DFT results

When B2 Cr2 Sc1 (space group #139) is calculated with r2SCAN meta-GGA, the reflectivity at 450 nm is 59 %, the reflectivity at 550 nm is 59 %, the reflectivity at 633 nm is 56 % and the reflectivity at 650 nm is 56 %.
We ran r2SCAN meta-GGA on Zr2FeCo3 (space group R-3m) and found that its reflectivity at 450 nm is 57 %, its reflectivity at 550 nm is 60 %, its reflectivity at 633 nm is 58 % and its reflectivity at 650 nm is 59 %.
We ran r2SCAN meta-GGA on Ba2Au3Ga4Sn (space group P-4m2) and found that its reflectivity at 450 nm is 51 %, its reflectivity at 550 nm is 57 %, its reflectivity at 633 nm is 59 % and its reflectivity at 650 nm is 59 %.
We ran r2SCAN meta-GGA on P1 Pt1 Sr1 (space group #187) and found that its reflectivity at 450 nm is 45 %, its reflectivity at 550 nm is 57 %, its reflectivity at 633 nm is 59 % and its reflectivity at 650 nm is 59 %.
When Cu4 Mg3 Zr1 (space group #166) is calculated with r2SCAN meta-GGA, the reflectivity at 450 nm is 59 %, the reflectivity at 550 nm is 60 %, the reflectivity at 633 nm is 60 % and the reflectivity at 650 nm is 61 %.
We ran r2SCAN meta-GGA on Nb1 Pt1 Ta2 (space group #131) and found that its reflectivity at 450 nm is 68 %, its reflectivity at 550 nm is 63 %, its reflectivity at 633 nm is 62 % and its reflectivity at 650 nm is 62 %.
We ran r2SCAN meta-GGA on Au1 Ga1 Ir1 La2 (space group #11) and found that its reflectivity at 450 nm is 46 %, its reflectivity at 550 nm is 50 %, its reflectivity at 633 nm is 51 % and its reflectivity at 650 nm is 51 %.
We ran r2SCAN+U on Ag1 Mn1 O3 (space group #204) and found that its reflectivity at 450 nm is 32 %, its reflectivity at 550 nm is 29 %, its reflectivity at 633 nm is 26 % and its reflectivity at 650 nm is 26 %.
We ran r2SCAN meta-GGA on NbCo4Au (space group F-43m) and found that its reflectivity at 450 nm is 59 %, its reflectivity at 550 nm is 55 %, its reflectivity at 633 nm is 59 % and its reflectivity at 650 nm is 60 %.
When Cu5 Mg6 Ni1 (space group #71) is calculated with r2SCAN meta-GGA, the reflectivity at 450 nm is 77 %, the reflectivity at 550 nm is 78 %, the reflectivity at 633 nm is 71 % and the reflectivity at 650 nm is 71 %.
When Ba5 Ge4 (space group #12) is calculated with r2SCAN meta-GGA, the reflectivity at 450 nm is 42 %, the reflectivity at 550 nm is 42 %, the reflectivity at 633 nm is 44 % and the reflectivity at 650 nm is 45 %.
We ran r2SCAN meta-GGA on Hf2 Ir1 Zr1 (space group #63) and found that its reflectivity at 450 nm is 49 %, its reflectivity at 550 nm is 55 %, its reflectivity at 633 nm is 54 % and its reflectivity at 650 nm is 55 %.
When Co4 In1 S8 (space group #216) is calculated with r2SCAN meta-GGA, the reflectivity at 450 nm is 36 %, the reflectivity at 550 nm is 39 %, the reflectivity at 633 nm is 39 % and the reflectivity at 650 nm is 41 %.
When Cr4 Sc1 W1 (space group #216) is calculated with r2SCAN meta-GGA, the reflectivity at 450 nm is 64 %, the reflectivity at 550 nm is 66 %, the reflectivity at 633 nm is 68 % and the reflectivity at 650 nm is 68 %.
We ran r2SCAN meta-GGA on Pd2 Zn3 (space group #166) and found that its reflectivity at 450 nm is 50 %, its reflectivity at 550 nm is 66 %, its reflectivity at 633 nm is 70 % and its reflectivity at 650 nm is 70 %.
We ran r2SCAN meta-GGA on As2 Ge1 Ni8 (space group #12) and found that its reflectivity at 450 nm is 45 %, its reflectivity at 550 nm is 54 %, its reflectivity at 633 nm is 57 % and its reflectivity at 650 nm is 58 %.
We ran r2SCAN meta-GGA on Ac1 H6 Pd4 (space group #1) and found that its reflectivity at 450 nm is 32 %, its reflectivity at 550 nm is 36 %, its reflectivity at 633 nm is 38 % and its reflectivity at 650 nm is 38 %.
When Al1 Nb3 Ru4 (space group #123) is calculated with r2SCAN meta-GGA, the reflectivity at 450 nm is 59 %, the reflectivity at 550 nm is 55 %, the reflectivity at 633 nm is 54 % and the reflectivity at 650 nm is 55 %.
We ran r2SCAN meta-GGA on Sr2Ir4GeAs3 (space group P-4m2) and found that its reflectivity at 450 nm is 42 %, its reflectivity at 550 nm is 47 %, its reflectivity at 633 nm is 52 % and its reflectivity at 650 nm is 53 %.
We ran r2SCAN meta-GGA on Al5 Sc2 Zr1 (space group #139) and found that its reflectivity at 450 nm is 54 %, its reflectivity at 550 nm is 60 %, its reflectivity at 633 nm is 62 % and its reflectivity at 650 nm is 62 %.
We ran r2SCAN meta-GGA on Pt2 Sr1 Y1 Zn2 (space group #164) and found that its reflectivity at 450 nm is 44 %, its reflectivity at 550 nm is 59 %, its reflectivity at 633 nm is 60 % and its reflectivity at 650 nm is 59 %.
We ran r2SCAN meta-GGA on YSc2As3 (space group P-3m1) and found that its reflectivity at 450 nm is 39 %, its reflectivity at 550 nm is 40 %, its reflectivity at 633 nm is 41 % and its reflectivity at 650 nm is 41 %.
When In1 Ni1 Pd1 Sc1 (space group #216) is calculated with r2SCAN meta-GGA, the reflectivity at 450 nm is 40 %, the reflectivity at 550 nm is 47 %, the reflectivity at 633 nm is 50 % and the reflectivity at 650 nm is 52 %.
We ran r2SCAN meta-GGA on Bi1 Ca2 Rh2 (space group #15) and found that its reflectivity at 450 nm is 49 %, its reflectivity at 550 nm is 51 %, its reflectivity at 633 nm is 51 % and its reflectivity at 650 nm is 51 %.